compound, system, theory, remark, "W_sep for cleavage within the Rh, interfacial Rh layer left on the interface [J/m2]"
coincidence interface of Rh(111) with β-Si3N4(0001), "25:3 coincidence cell, rotation angle 30°, Si₃N₄ strained by 2% and 2%", r²SCAN, not checked against measurements; an idealized interface, 3.88
coincidence interface of Rh(111) with bcc Ta(110), "domain matching at 6:5 surface unit cells, 19.5° twist, Ta carrying strains of -0.4% and -2.4%", RPBE, not checked against measurements; an idealized interface, 2.69
coincidence interface of Rh(111) with Ti-terminated TiN(111), "16:13 coincidence cell, rotation angle 13.9°, TiN strained by -0.4% and -0.4%", r²SCAN+rVV10, not checked against measurements; an idealized interface, 4.17